Calculated properties

Compound & Space group & System & Functional & Remark & Result \\
\hline
CoCu2Al & R-3m, rhombohedral & - & DFT (PBE) & - & D(E) averaged from about 0.2 eV below to about 0.2 eV above EF 0.623 states/eV per atom; average electron speed at the Fermi level 3.839 10⁵ m/s; electron spin polarization in an energy window around EF -40.68 %; largest atomic spin magnetic moment 1.723 μB \\
WReS4 & - & isolated sheet, +2% in-plane biaxial strain & DFT (PBEsol) & - & D(E) averaged from about 0.2 eV below to about 0.2 eV above EF 0.530 states/eV per atom; E_strain 7.723 meV per atom; mean normal membrane stress (tension positive) 2.121 N/m \\
SnGe2C & P3m1, trigonal & - & DFT (r2SCAN) & - & D(E) averaged from about 0.2 eV below to about 0.2 eV above EF 0.393 states/eV per atom; average electron speed at the Fermi level 8.092 10⁵ m/s \\
MnFePd6 & P4/mmm, tetragonal & - & optB86b-vdW & - & D(E) averaged from about 0.2 eV below to about 0.2 eV above EF 0.747 states/eV per atom; electron spin polarization in an energy window around EF -14.34 %; largest atomic spin magnetic moment 3.821 μB \\
Al2NP & P-3m1 & - & LDA (VWN) & - & D(E) averaged from about 0.2 eV below to about 0.2 eV above EF 0.297 states/eV per atom; average electron speed at the Fermi level 9.962 10⁵ m/s \\
Li2ScTa & Pmm2, orthorhombic & uniaxial strain ε = -0.75% along [100] & vdW-DF2 & doubtful: the average over energy may be far from the value at the Fermi level itself, and can even change the other way & D(E) averaged from about 0.2 eV below to about 0.2 eV above EF 0.914 states/eV per atom \\
BaMnAu2 & P4/mmm, tetragonal & (110) biaxial strain, ε = +0.5% & DFT (PBE) & - & D(E) averaged from about 0.2 eV below to about 0.2 eV above EF 0.648 states/eV per atom; average electron speed at the Fermi level 4.958 10⁵ m/s; electron spin polarization in an energy window around EF -42.41 %; largest atomic spin magnetic moment 4.199 μB \\
Ba2TaRuO6 & P4/mmm, tetragonal & uniaxial strain ε = -2% along [100] & DFT (r2SCAN) & - & D(E) averaged from about 0.2 eV below to about 0.2 eV above EF 0.194 states/eV per atom; electron spin polarization in an energy window around EF -77.81 %; largest atomic spin magnetic moment 0.809 μB; E_strain 5.283 meV per atom; uniaxial stress (+ tensile, − compressive) -5.952 GPa \\